## initially bare TiN(100), then modified (N replaced by 3 Cl: 2.8 per nm²), recoil ejection of Ti from the surface, kick along the outward normal to the Ti atom, which has 1 Ti-N and 4 Ti-Cl bonds to the surface and lies 0.48 Å below the highest atom, 0.71 nm² cell at 0 K
r²SCAN molecular dynamics results
remark: not checked against measurements; the free atom's calculated spin isn't the real one's
outward kinetic energy left to the Ti once it has escaped (estimated after a recoil of 9.7 eV): 0.15 eV
outward kinetic energy left to the Ti once it has escaped (estimated after a recoil of 14.06 eV): 4.60 eV